Calculated properties

| Formula | Symmetry | Method | Remark | Enthalpy of mixing ΔH_mix from the R3m end members Mg2HgZnSe4 and Mg2CdZnSe4 [meV/atom] |
|---|---|---|---|---|
| CdHgMg4Se8Zn2 | #6 | r2SCAN50 | doubtful: it includes the strain energy of another functional's geometry | -0.010 |